Calculated properties

Q: What does r2SCAN meta-GGA give for a (2 0 1) slab of Ti₃VC₄ (space group Cmmm, no. 65) (top layer Ti₃VC₄, then Ti₃VC₄)?
A: The E_vac − E_F is 4.15 eV.

Q: What does HSE06 hybrid DFT give for the N_{O}-Cuᵢ associate in quartz (silicon(IV) oxide) (space group P3₂21, no. 154)?
A: The total magnetization for charge state q = +2 is 2 μB, the total magnetization for charge state q = +1 is 1 μB and the total magnetization for charge state q = 0 is 0 μB.

Task: estimate the r2SCAN meta-GGA result for a (1 0 3) slab of Er₂Mg₂Ru (space group I4/mmm, no. 139) (top layer Mg, then Er).
Answer: mean of the two principal surface stresses (tension positive) 0.6 N/m

Task: estimate the r²SCAN with HSE06 band edges result for Li on Zn's site in MgZnO2 (space group Pmc21) (in the growth that favours it most) (remark: further charges may be stable).
Answer: formation energy at the VBM for charge state +1 1.96 eV, formation energy at the VBM for charge state 0 1.61 eV and formation energy at the VBM for charge state -1 2.82 eV